Computed values

interstitial H in amorphous In-Sn oxide (In:Sn = 5:1) by DD-PBE0 (remark: a learned potential made the glass; not checked against measurements) → standard deviation across samples of the (+1/-1) charge transition level, using the most stable site for each charge state (hydride only for charge -1) 0.12 eV
interstitial hydrogen in amorphous indium tin oxide (In:Sn = 9:1) by HSE06 (relaxed in HSE06) (remark: a learned potential made the glass; not checked against measurements; the RPA puts such levels lower in energy) → standard deviation across samples of the (+1/-1) charge transition level, using the most stable site for each charge state (hydride only for charge -1) 0.12 eV